Simulation summary

| formula | symmetry | case | method | remark | ΔBE(Al 2p) vs. defect-free bulk [eV] |
|---|---|---|---|---|---|
| alpha-Al2O3 | R-3c, no. 167 | iridium substituting for aluminum, charge 0, atom: Al with 6 O at 1.84 to 2.02 Å, 2.6 Å from the defect | HSE06 ΔSCF on r2SCAN geometries | such values missed their lab check, which had only other elements | 0.28 |